First-principles data

Q: What does HSE03 give for LaIrGaN (P4/nmm)?
A: The theoretical energy gap is 0.00 eV.

Q: What does DFT (r2SCAN) give for CsRbNa2Ti2O6 (Amm2) (+3.6% uniaxial strain along [100])?
A: The a-axis lattice constant is 5.789 angstrom, the lattice parameter b is 5.939 angstrom, the c-axis lattice parameter is 10.91 angstrom, the theoretical density is 4.037 g cm⁻³, the avg. NN distance r$_{NN}$ is 2.134 angstrom and the shortest Cs–neighbor distance in the first coordination shell is 2.963 angstrom.

Q: What does DFT-PBEsol give for TaHfWMo (F$\bar{4}$3m)?
A: The elastic constant C$_{44}$ is 60.57 GPa, the polarization-averaged intraband plasma energy is 8.264 eV, the directionally averaged resistivity–mean free path product is 4.944 10⁻¹⁶ Ω m², the Voigt-Reuss-Hill Poisson ratio ν$_{VRH}$ is 0.364, the polycrystalline longitudinal sound velocity is 4.397 km s⁻¹ and the shear sound speed (polycrystalline) is 2.034 km s⁻¹.

Q: What does PBEsol on HSE06 bands with spin–orbit coupling give for Sc$_{2}$O$_{2}$Se (P$\bar{3}$m1)?
A: The basal-plane hole mobility at 300 K is 90.91 cm² V⁻¹ s⁻¹, the hole mobility along the c axis at 300 K is 11.49 cm² V⁻¹ s⁻¹, the μ$_{p}$ (∥ stress, 300 K) is 11.49 cm² V⁻¹ s⁻¹ and the average hole mobility perpendicular to the stress at 300 K is 90.91 cm² V⁻¹ s⁻¹.

Q: What does hybrid DFT (HSE06) give for LiZnSH (R$\bar{3}$m)?
A: The formation enthalpy is -0.69 eV per atom.

Q: What does r2SCAN+D3(BJ)-ATM+SOC give for Ga3Al2As3P2 (Cm) (+1.5% shear strain between [001] and [010])?
A: The theoretical E$_{g}$ (direct) is 1.718 eV.

Q: What does DFT (r2SCAN) give for Ba2 Br1 I1 O1 (C2/m, monoclinic)?
A: The electron band mass is 0.90 m_0.

Task: estimate the PBE0 result for BaZrSi$_{2}$O$_{7}$ (C2).
Answer: theoretical energy gap 6.86 eV

Task: estimate the PET-OMAD-S (machine-learned potential) result for Ba$_{2}$CuSi (R3m).
Answer: elastic constant C$_{11}$ 51.22 GPa, elastic constant C$_{12}$ 4.69 GPa, elastic constant C$_{13}$ 0.00 GPa, elastic constant C$_{33}$ 0.07 GPa and elastic constant C$_{44}$ -0.02 GPa

Task: estimate the DFT-PBEsol result for Ba$_{2}$N$_{2}$F (C2/c) (remark: without LO-TO splitting).
Answer: top zone-centre optical mode 1333 1/cm

Q: What does hybrid DFT (HSE06) give for Cd2Sn2SSe2Te (Pmm2) (on the lattice of Sn2Pb2SSe2Te)?
A: The theoretical energy gap is 0.00 eV.

Q: What does DFT (r2SCAN) give for V2AgCu (P4mm)?
A: The theoretical density is 8.135 g cm⁻³, the avg. NN distance r$_{NN}$ is 2.562 angstrom, the a-axis lattice constant is 3.086 angstrom, the c-axis lattice parameter is 5.858 angstrom and the mean Ag-site bond distance (CN = 14) is 2.850 angstrom.

Q: What does DFT-PBEsol give for Co$_{2}$CuAl (I4/mmm)?
A: The net magnetization is 0.49 μ_B/atom.

Q: What does DFT (r2SCAN) give for HfTaNb$_{2}$C$_{2}$ (P3m1)?
A: The DOS within ~0.2 eV of E$_{F}$ is 0.575 states/eV per atom, the polarization-averaged intraband plasma energy is 3.372 eV, the in-plane Drude plasma frequency is 3.364 eV, the Drude ħω_p (c-axis component) is 3.388 eV, the directionally averaged resistivity–mean free path product is 14.32 10⁻¹⁶ Ω m² and the basal-plane ρλ is 14.65 10⁻¹⁶ Ω m².

Q: What does vdW-DF-cx give for InAl$_{2}$N$_{3}$ (I$\bar{4}$m2)?
A: The theoretical E$_{g}$ (direct) is 1.726 eV.

Q: What does r2SCAN+rVV10 give for SnGe3Si6 (Imm2) (+1.5% biaxial strain in the (100) plane) (remark: doubtful: the gap is so narrow that the bands may be crossed or inverted)?
A: The theoretical energy gap is 0.12 eV.